Simulation summary

crystal & case & theory & remark & result \\
\hline
gas-phase reaction AsH2(OMe) → AsH + MeOH & - & CCSD(T)//PBE0-D3(BJ) & not checked against measurements & ΔH_298K for the reaction 128.8 kJ mol⁻¹ \\
gas-phase reaction Ga(OtBu)3 + NH3 → Ga(NH2)(OtBu)2 + tBuOH & - & ωB97M-V//PBE0-D3(BJ) & not checked against measurements & ΔH_298K for the reaction 26.8 kJ mol⁻¹; reaction Gibbs energy, Δ$_r$G, at T = 298 K and p = 1 bar 10 kJ mol⁻¹; reaction Gibbs energy, Δ$_r$G, at T = 500 K and p = 1 bar -4 kJ mol⁻¹; reaction Gibbs energy, Δ$_r$G, at T = 700 K and p = 1 bar -19 kJ mol⁻¹ \\
gas-phase reaction Sc(nPr)3 → ScH(nPr)2 + propene & - & CCSD(T)//PBE0-D3(BJ) & not checked against measurements & ΔH_298K for the reaction 108.2 kJ mol⁻¹ \\
the gas-phase reaction Ru(dmbd)(CO)3 → Ru(dmbd)(CO)2 + CO & dmbd: 2,3-dimethylbutadiene & PBE0-D3(BJ) & the same calculation in ωB97M-V missed its lab check & ΔH_298K of reaction 181.5 kJ mol⁻¹; reaction entropy at 298 K and 1 bar 167 J/(mol K) \\
reaction of ZnCl$_2$ with CH$_3$OH to form Zn(CH$_3$O)Cl and HCl in the gas phase & - & CCSD(T)//ωB97X-D3(BJ) & - & 298 K reaction enthalpy 90.5 kJ mol⁻¹ \\
gas-phase reaction ZnMe(NMe2) → ZnHMe + MeN=CH2 & - & ωB97M-V//PBE0-D3(BJ) & not checked against measurements & ΔH_298K for the reaction 99.0 kJ mol⁻¹; reaction Gibbs energy, Δ$_r$G, at T = 298 K and p = 1 bar 57 kJ mol⁻¹; reaction Gibbs energy, Δ$_r$G, at T = 500 K and p = 1 bar 26 kJ mol⁻¹; reaction Gibbs energy, Δ$_r$G, at T = 700 K and p = 1 bar -5 kJ mol⁻¹ \\
gas-phase reaction Sn(OEt)4 + H2O → Sn(OH)(OEt)3 + EtOH & - & CCSD(T)//PBE0-D3(BJ) & not checked against measurements & ΔH_298K for the reaction 8.3 kJ mol⁻¹ \\
gas-phase reaction GeH3(iPr) → GeH2 + C3H8 & - & CCSD(T)//PBE0-D3(BJ) & not checked against measurements & ΔH_298K for the reaction 132.5 kJ mol⁻¹ \\